First-principles data

Within HSE, a neutral B interstitial defect ($\mathrm{B_{i}}$) in NbPdCu$_4$ (F$\bar{4}$3m, cubic) (24-atom cell, μ$_i$ = μ$_i$(pure element)) (remark: doubtful: it includes the strain energy of another functional's geometry) is found to have a formation energy of 1.46 eV.
Within HSE, Bi incorporated on the Fe sublattice ($\mathrm{Bi_{Fe}}$) in FeIr$_3$ (Pm$\bar{3}$m, cubic) (1 in every 8 substituted) is found to have a density of states within about 0.4 eV of the Fermi level of 0.652 states/eV per atom, a spin polarisation near the Fermi level of 11.60 %, a net spin moment of the cell of 28.84 μB and a largest spin moment on one atom of 3.664 μB.